Q: What does transition-state theory on r2SCAN+rVV10 give for tricarbonyl(trimethylenemethane)ruthenium adsorbed on a full inhibitor layer of (dimethylamino)trimethylsilane (bound by SiMe3(NMe2) + H* → SiC3H9* + C2H7N; 2.0 per nm²), less one molecule per cell, on β-phase Si3N4(0001) covered by 6.0 OH and 6.0 NH per nm² (in-plane cell area 1.50 nm²) (remark: not checked against measurements; the slab has a lower form; with estimated vibrations)?
A: The Arrhenius activation energy of molecular desorption (250 °C) is 0.59 eV, the log10 of the prefactor of molecular desorption in s⁻¹ (250 °C) is 17.6, the log10 of the rate constant of molecular desorption in s⁻¹ (150 °C) is 10.5, the log10 of the rate constant of molecular desorption in s⁻¹ (250 °C) is 11.9 and the log10 of the rate constant of molecular desorption in s⁻¹ (350 °C) is 12.8.

Task: estimate the r2SCAN ΔSCF on r2SCAN+rVV10 geometries result for a Si atom (in ClH2Si; bonded to 2 H and Cl, and to O of the surface) of reacted SiH2Cl2 (split into ClH2Si (on O) and Cl (on Mo)) on Mo(110), with half a layer of O in threefold hollows (2×1) (coverage 0.89 per nm²) (remark: its lab check passed, but had no case like this; other products may be lower).
Answer: core-level Si 2p3/2 binding energy (from the Fermi level, calibrated to one measured line) 102.20 eV